DFT results

| crystal | symmetry | functional | remark | result |
|---|---|---|---|---|
| YbRhCu | Imma | r2SCAN | - | (ρλ)_max (worst transport axis) 15.0 ×10⁻¹⁶ Ω m² |
| Lu5Si3B | P63/mcm | r2SCAN | - | interband part of Im ε(ω) at a photon energy of 3 eV 12; interband part of Im ε(ω) at a photon energy of 5 eV 7.5 |
| YAc3P2N6 | P-3m1, #164 | r2SCAN | - | in-plane (ab) electron effective mass 0.75 m_0; effective electron mass in the c direction 0.74 m_0 |
| C13H10N2O3 | P-1, #2 | r²SCAN+rVV10 | - | energy above the convex hull 314 meV/atom; cohesive energy per atom 5.18 eV per atom; D_calc 1.56 g/cm^3 |
| La2PuO6 | Immm, #71 | r²SCAN+U | - | volume per atom 14 Å^3/atom |
| Ba2Sn2Sb2P | C2/m, #12 | r²SCAN+rVV10 | - | interband part of Im ε(ω) at a photon energy of 0.5 eV 14; interband part of Im ε(ω) at a photon energy of 0.75 eV 8.9; interband part of Im ε(ω) at a photon energy of 1 eV 13; interband part of Im ε(ω) at a photon energy of 1.25 eV 11; interband part of Im ε(ω) at a photon energy of 1.5 eV 14; interband part of Im ε(ω) at a photon energy of 2 eV 13 |
| Sr2Rh4InGa3 | P-4m2, #115 | r2SCAN | - | Ga 4s PDOS per atom integrated over occupied states 1.3; centre of gravity of the occupied Ga 4s states with respect to the Fermi energy -6.61 eV; Ga 4p PDOS per atom integrated over occupied states 2.1; centre of gravity of the occupied Ga 4p states with respect to the Fermi energy -2.73 eV |
| ZrPtAl | P-62c, #190 | r2SCAN | - | CIE 1976 lightness 81; a* value -4; b* coordinate in CIELAB colour space 6; chroma C* 7 |
| CH10BN3 | I41/amd, #141 | HSE06 | - | calculated direct gap E_g^dir 6.85 eV; calculated E_g (with SOC) 6.81 eV |
| Y2Mg3Zn3 | R3m | r2SCAN | - | mean Bader atomic volume of yttrium 18.0 Å3; mean Bader atomic volume of magnesium 10.5 Å3; mean Bader atomic volume of zinc 32.5 Å3 |
| Fr2GaCl5 | I4mm, #107 | r²SCAN+rVV10 shifted to the HSE06 gap | - | long-wavelength refractive index 1.67; optical dielectric constant 2.78; index of refraction n for 589 nm light 1.69; long-wavelength Δn 0.028; optical anisotropy Δn (589 nm) 0.032; Abbe number 45 |
| PbGa2UBr8 | P2/m, #10 | r²SCAN+U | - | mean Bader atomic volume of lead 26.3 Å3; mean Bader atomic volume of gallium 25.4 Å3; mean Bader atomic volume of uranium 20.6 Å3; mean Bader atomic volume of bromine 41.6 Å3 |
| ScAg2Zn | I-4m2 | r2SCAN | - | volume per atom 17 Å^3/atom |
| Fr2NaPmCl6 | Fm-3m, #225 | r²SCAN+rVV10 | 4f levels left out | energy above the convex hull 0.0 meV/atom; D_calc 4.33 g/cm^3; formation energy with SOC -2.492 eV per atom |
| Hf3MoC4 | R-3m | r2SCAN | - | elastic constant C11 530 GPa; elastic constant C12 127 GPa; elastic constant C13 149 GPa; elastic constant C33 525 GPa; elastic constant C44 212 GPa; elastic constant C14 -16.9 GPa |
| CuRhSnSe4 | Imma, #74 | r2SCAN | - | energy above the convex hull 0.0 meV/atom; cohesive energy per atom 3.72 eV per atom; D_calc 6.56 g/cm^3; formation energy with SOC -0.474 eV per atom |